Computed values

Compound & Space group & Functional & Result & lab value \\
\hline
YbPtAl & Pnma & DFT-r2SCAN & mass per unit volume 11.31 g cm⁻³; energy above the lowest-energy combination of other phases -57 meV/atom; energy of cohesion 4.93 eV per atom; N(E_F) 0.93 per eV per atom & - \\
KScO2 & R-3m & DFT-r2SCAN & mass per unit volume 3.54 g cm⁻³; energy above the lowest-energy combination of other phases -108 meV/atom; energy of cohesion 5.66 eV per atom & density 3.46 g/cm³ (α-NaFeO2 type, powder) \\
BaSbO2Cl & Cmcm, #63 & DFT-r2SCAN & mass per unit volume 5.15 g cm⁻³; energy above the lowest-energy combination of other phases -49 meV/atom; energy of cohesion 4.64 eV per atom & - \\
LuFeB4 & Pbam, #55 & DFT-r2SCAN & mass per unit volume 8.28 g cm⁻³; energy of cohesion 6.22 eV per atom; N(E_F) 0.187 per eV per atom & - \\
cubic perovskite RbPaO3 & - & DFT-r2SCAN & mass per unit volume 7.19 g cm⁻³; energy above the lowest-energy combination of other phases -162 meV/atom; energy of cohesion 6.46 eV per atom & - \\
Dy5Pd2Cd & I4/mcm, #140 & DFT-r2SCAN & mass per unit volume 9.29 g cm⁻³; energy above the lowest-energy combination of other phases 37 meV/atom; N(E_F) 0.94 per eV per atom & - \\
BaYAgTe3 & Cmcm, #63 & r²SCAN+rVV10 & mass per unit volume 6.19 g cm⁻³; energy above the lowest-energy combination of other phases -32 meV/atom; energy of cohesion 4.37 eV per atom & - \\
MgIr3B2 & I-4m2, #119 & DFT-r2SCAN & mass per unit volume 14.16 g cm⁻³; energy above the lowest-energy combination of other phases 26 meV/atom; energy of cohesion 6.30 eV per atom; N(E_F) 0.33 per eV per atom & - \\
Th2TlC2Te2 & P21/c, #14 & r²SCAN+rVV10 & mass per unit volume 8.56 g cm⁻³; energy above the lowest-energy combination of other phases 31 meV/atom; energy of cohesion 5.90 eV per atom; N(E_F) 0.15 per eV per atom & - \\
YNiBeC & P4/nmm, #129 & DFT-r2SCAN & mass per unit volume 5.33 g cm⁻³; energy above the lowest-energy combination of other phases 212 meV/atom; energy of cohesion 5.29 eV per atom; N(E_F) 0.46 per eV per atom & - \\
BaSrZnCl6 & P21 & r²SCAN+rVV10 & mass per unit volume 3.55 g cm⁻³; energy above the lowest-energy combination of other phases 36 meV/atom; energy of cohesion 3.96 eV per atom & - \\
HgAlP3O9 & P-6c2, #188 & DFT-r2SCAN & mass per unit volume 4.17 g cm⁻³; energy above the lowest-energy combination of other phases 93 meV/atom; energy of cohesion 5.12 eV per atom & - \\
Mg2Au3PaO6 & C2/m, #12 & DFT-r2SCAN & mass per unit volume 9.52 g cm⁻³; energy above the lowest-energy combination of other phases 33 meV/atom; energy of cohesion 5.21 eV per atom & - \\
CaY4Pd2Bi & I4/mcm, #140 & DFT-r2SCAN & mass per unit volume 6.43 g cm⁻³; energy above the lowest-energy combination of other phases 40 meV/atom; energy of cohesion 4.38 eV per atom; N(E_F) 0.84 per eV per atom & - \\
rhombohedral perovskite HgTiO3 & R-3c, #167 & r²SCAN+rVV10 & mass per unit volume 8.70 g cm⁻³; energy above the lowest-energy combination of other phases 51 meV/atom; energy of cohesion 5.00 eV per atom & - \\
Sr2H3Br & P-3m1, #164 & DFT-r2SCAN & mass per unit volume 3.95 g cm⁻³; energy above the lowest-energy combination of other phases 5 meV/atom; energy of cohesion 3.12 eV per atom & - \\